First-principles data

[GGA-PBEsol] MnPtTeSe [Pmma, no. 51], superlattice period 1 + 1 (remark: not the ground state): DOS near EF (about ±0.4 eV) = 0.626 states/eV per atom, electron spin polarization in an energy window around EF = -9.26 %, highest spin magnetic moment among all atomic sites = 3.163 μB
[PW91] NbW2 [Fmmm, no. 69]: DOS near EF (about ±0.4 eV) = 0.476 states/eV per atom
[LAK] Ni2SnBi [P-3m1, no. 164], superlattice period 2 + 2: DOS near EF (about ±0.4 eV) = 0.509 states/eV per atom
[LDA] Zr2CSe MAX phase [P63/mmc, no. 194]: DOS near EF (about ±0.4 eV) = 0.244 states/eV per atom
[r²SCAN] NbMoSe4 [P-6m2, no. 187]: DOS near EF (about ±0.4 eV) = 0.374 states/eV per atom
[SCAN] Sn2Si2CGe3 [Pmm2]: DOS near EF (about ±0.4 eV) = 0.100 states/eV per atom
[LDA] ordered Hf0.5Ti0.5Ge [Amm2, no. 38]: DOS near EF (about ±0.4 eV) = 0.496 states/eV per atom
[LDA] YAgSn [P63mc]: DOS near EF (about ±0.4 eV) = 0.209 states/eV per atom
[GGA-PBE] cubic perovskite BaGeO3 (remark: doubtful): DOS near EF (about ±0.4 eV) = 0.098 states/eV per atom
[BLYP] Ti2CoCu [P4/nmm]: DOS near EF (about ±0.4 eV) = 0.944 states/eV per atom, electron spin polarization in an energy window around EF = -26.47 %, highest spin magnetic moment among all atomic sites = 1.325 μB
[r²SCAN] AlGaNAs [P3m1, no. 156]: DOS near EF (about ±0.4 eV) = 0.086 states/eV per atom
[LDA] ordered Mo0.5W0.5Re3 [P-6m2, no. 187], superlattice period 1 + 1: DOS near EF (about ±0.4 eV) = 0.987 states/eV per atom
[MS2] ordered TiTaSi1.5Ge0.5 [Pm, no. 6]: DOS near EF (about ±0.4 eV) = 0.583 states/eV per atom
[revTPSS] TiVSiGe [Pmmn, no. 59], superlattice period 1 + 1: DOS near EF (about ±0.4 eV) = 0.614 states/eV per atom
[r2SCAN+D3(BJ)] Ag3Au3Sn2 [P-6m2, no. 187] (remark: doubtful: the average over energy may be far from the value at the Fermi level itself, and can even change the other way): DOS near EF (about ±0.4 eV) = 0.264 states/eV per atom
[WC] MoNi3 [Pmmn, no. 59]: DOS near EF (about ±0.4 eV) = 0.837 states/eV per atom
[LDA] V2GaP [P63/mmc]: DOS near EF (about ±0.4 eV) = 0.645 states/eV per atom
[BLYP] CuIr [P4/mmm, no. 123], superlattice period 1 + 1: DOS near EF (about ±0.4 eV) = 1.382 states/eV per atom, direction-averaged Drude plasma frequency = 7.361 eV, in-plane Drude plasma frequency = 7.987 eV, bare c-axis plasma frequency ωp,c = 5.913 eV, ρ0λ averaged over transport directions = 4.498 10⁻¹⁶ Ω m², ρ0λ within the basal plane = 4.037 10⁻¹⁶ Ω m²
[LAK] AuAgInSn [P2/m, no. 10], superlattice period 2 + 2: DOS near EF (about ±0.4 eV) = 0.328 states/eV per atom
[GGA-PBE] FeRuCo2Ni2 [Pm, no. 6], superlattice period 1 + 1: DOS near EF (about ±0.4 eV) = 1.367 states/eV per atom, electron spin polarization in an energy window around EF = -29.74 %, highest spin magnetic moment among all atomic sites = 2.378 μB
[SCAN] ordered Zr0.5Ti0.5 [P-6m2, no. 187], superlattice period 3 + 3: DOS near EF (about ±0.4 eV) = 1.048 states/eV per atom
[GGA-PBEsol] CrSiMo2N4 [P-3m1, no. 164], superlattice period 2 + 2: DOS near EF (about ±0.4 eV) = 0.479 states/eV per atom
[LDA] MnFe3Pt2Co2 [Amm2, no. 38]: DOS near EF (about ±0.4 eV) = 1.185 states/eV per atom, electron spin polarization in an energy window around EF = -16.32 %, highest spin magnetic moment among all atomic sites = 3.092 μB
[r²SCAN] ordered ZrTa0.5Nb0.5CN [Pc, no. 7], superlattice period 2 + 2: DOS near EF (about ±0.4 eV) = 0.297 states/eV per atom
[GGA-PBE] PdAuCu2Sn4 [Pmm2, no. 25], superlattice period 2 + 2: DOS near EF (about ±0.4 eV) = 0.379 states/eV per atom
[GGA-PBE] Au2CuPdIn3Sn [Pm], 2 + 2 superlattice: DOS near EF (about ±0.4 eV) = 0.355 states/eV per atom
[GGA-PBEsol] Zr3Nb3Hg2 [P321, no. 150], superlattice period 3 + 3: DOS near EF (about ±0.4 eV) = 1.018 states/eV per atom
[r²SCAN] Ti2Ga [P63/mmc, no. 194]: DOS near EF (about ±0.4 eV) = 0.951 states/eV per atom
[SCAN] bcc Ta: DOS near EF (about ±0.4 eV) = 1.243 states/eV per atom, direction-averaged Drude plasma frequency = 9.393 eV, ρ0λ averaged over transport directions = 4.049 10⁻¹⁶ Ω m² [expt.: plasma energy = 6.2 eV]
[GGA-PBE] Ba2NbTiO6 [P4/mmm, no. 123]: DOS near EF (about ±0.4 eV) = 0.203 states/eV per atom
[GGA-PBE] CoNiB2 [Amm2, no. 38]: DOS near EF (about ±0.4 eV) = 0.458 states/eV per atom
[GGA-PBEsol] Pd2Cu2InSnBi2 [P3m1], 2 + 2 superlattice: DOS near EF (about ±0.4 eV) = 0.381 states/eV per atom